## Ni<sub>2</sub>AsPO<sub>8</sub> (Imm2, no. 44)
TM results
remark: doubtful: it includes the strain energy of another functional's geometry
alloy formation enthalpy from the I41md parent compounds NiAsO<sub>4</sub> and NiPO<sub>4</sub>: 4.513 meV/atom

## La<sub>3</sub>BiO<sub>6</sub> (R-3, no. 148)
HSE06 results
calculated widest DOS gap near the Fermi level E<sub>F</sub>: 3.868 eV
calculated energy gap between occupied and unoccupied states: 3.868 eV

## IrRh<sub>3</sub>(1 1 0) surface (Pmmm, no. 47), 10.9 Å thick
LDA results
remark: doubtful
density of states N(E) averaged over approximately E<sub>F</sub> ± 0.2 eV: 1.378 states/eV per atom

## Zr<sub>2</sub>Ti<sub>2</sub>C<sub>3</sub>(0 1 0) surface (C2/m, no. 12), 4.8 Å thick
PBEsol results
surface energy γ: 3.12 J/m²

## CaTlSbCl<sub>6</sub>(11-20) surface (P312, no. 149), 7.0 Å thick
PBEsol results
electron affinity (EA): 3.63 eV

## Zr<sub>2</sub>TiMoC<sub>4</sub> (P-1, no. 2), P<sub>C</sub> (next to 2 Mo, 1 Ti and 3 Zr), 1 out of 16
HISS results
density of states N(E) averaged over approximately E<sub>F</sub> ± 0.4 eV: 0.178 states/eV per atom

## LuPtSn (P31m, no. 157), Sn<sub>Pt</sub> (q = 0) (next to 3 Lu and 6 Sn), supercell of 27 atoms
optB88-vdW results
density of states N(E) averaged over approximately E<sub>F</sub> ± 0.4 eV: 0.330 states/eV per atom

## ScGe<sub>3</sub> (Cmcm, no. 63)
PBEsol results
density of states N(E) averaged over approximately E<sub>F</sub> ± 0.2 eV: 0.348 states/eV per atom
Voigt–Reuss–Hill shear modulus: 60.40 GPa
E<sub>VRH</sub>: 147.6 GPa
polycrystalline Poisson's ratio ν (Hill average): 0.222
longitudinal sound speed in the polycrystalline material: 5.275 km/s
v<sub>t</sub> (polycrystal): 3.153 km/s

## Ca<sub>5</sub>InSi<sub>2</sub> (Fmmm, no. 69), Si<sub>i</sub> (q = 0), 32-atom supercell, referenced to the pure elements
r2SCAN results
defect formation enthalpy ΔH<sub>f</sub>: 0.49 eV

## Ga<sub>3</sub>Al<sub>2</sub>P<sub>4</sub>Sb(11-20) surface (R3m, no. 160), 7.9 Å thick
HISS results
calculated min. direct gap: 2.087 eV

## tetragonal LaVO<sub>4</sub> (I4<sub>1</sub>/amd, no. 141), Zn<sub>V</sub>, 1 out of 6
PBEsol results
ΔE<sub>sub</sub>: 10.75 eV

## TiV2Sn (P42/mmc), neutral V-on-Ti antisite, 32-atom cell
r2SCAN+D3(BJ)+SOC results
density of states N(E) averaged over approximately E<sub>F</sub> ± 0.4 eV: 1.256 states/eV per atom

## Ti<sub>2</sub>NbB<sub>4</sub> (Immm, no. 71), Ta<sub>Nb</sub>, 1 out of 5
optB88-vdW results
remark: doubtful: it includes the strain energy of another functional's geometry
ΔE<sub>sub</sub>: 0.05 eV

## Sr<sub>2</sub>ZnNAs(0 1 0) surface (P2<sub>1</sub>/m, no. 11), 6.0 Å thick
PET-MAD-S 1.6 (machine-learned potential) results
surface energy γ: 1.02 J/m²

## Y<sub>2</sub>SnN(10-10) surface (P6<sub>3</sub>/mmc, no. 194), 15.1 Å thick
PBEsol results
work function: 3.29 eV

## Ti<sub>5</sub>Ir<sub>6</sub>Zn (C2/m, no. 12)
PBEsol results
density of states N(E) averaged over approximately E<sub>F</sub> ± 0.4 eV: 0.673 states/eV per atom

## Ba<sub>2</sub>NiF<sub>6</sub>, (0001) film, with a thickness of about 9 Å, orientation given in the ordered crystal's own axes
r2SCAN results
largest on-site spin moment: 1.730 μ_B

## Cs2IrOCl5 (Cmcm), (001) surface, 4.3 Å film
HSE06 results
VBM depth below vacuum: 7.15 eV

## H<sub>2</sub>MoO<sub>3</sub>Cl<sub>2</sub> (Pmn2<sub>1</sub>, no. 31), Nb<sub>Mo</sub>, 1 out of 4
TASK results
total spin moment m<sub>s</sub> of the cell: 1 μ_B
largest on-site spin moment: 0.628 μ_B

## MgRu2Sn2 (P4/mbm)
PBEsol results
density of states N(E) averaged over approximately E<sub>F</sub> ± 0.4 eV: 0.412 states/eV per atom

## Sc<sub>2</sub>Zr<sub>3</sub>Zn<sub>2</sub>(11-20) surface (R3m, no. 160), 7.2 Å thick
PBEsol results
surface energy γ: 1.60 J/m²

## FePd<sub>2</sub>Au (P4/mmm, no. 123)
PET-OMat-S (machine-learned potential) results
elastic tensor component C<sub>44</sub>: 66.14 GPa
polycrystalline Poisson's ratio ν (Hill average): 0.359
longitudinal sound speed in the polycrystalline material: 3.973 km/s
v<sub>t</sub> (polycrystal): 1.865 km/s
elastic-constant Debye temperature T<sub>D</sub>: 252.1 K

## rhombohedral Al<sub>4</sub>C<sub>3</sub>, Ge<sub>C</sub> (5-fold site), 1 out of 27
PBEsol+D3(BJ) results
remark: doubtful: it includes the strain energy of another functional's geometry
ΔE<sub>sub</sub>: 4.16 eV

## Ba<sub>3</sub>MgTaNbO<sub>9</sub> (P3m1, no. 156), Vac<sub>Ba</sub> (q = 0) (site 3 of 3), supercell of 30 atoms
PBEsol results
remark: doubtful: the moment doesn't fit the electron count, so bands are partly filled on this k-mesh
total spin moment m<sub>s</sub> of the cell: 0.865 μ_B
largest on-site spin moment: 0.269 μ_B